H:Si(001)-2×1, neutral In atom on Si's site, simulation cell of area 2.36 nm²
functional: r2SCAN+rVV10
remark: this method missed its lab check
segregation energy from the ninth atomic layer to the top atomic layer (negative if favourable): -0.28 eV
segregation energy from the ninth atomic layer to the second atomic layer (negative if favourable): -0.20 eV
segregation energy from the ninth atomic layer to the third atomic layer (between the dimer rows) (negative if favourable): -0.40 eV
segregation energy from the ninth atomic layer to the third atomic layer (under a dimer row) (negative if favourable): 0.17 eV
segregation energy from the ninth atomic layer to the fourth atomic layer (between the dimer rows) (negative if favourable): -0.23 eV
segregation energy from the ninth atomic layer to the fourth atomic layer (under a dimer row) (negative if favourable): 0.24 eV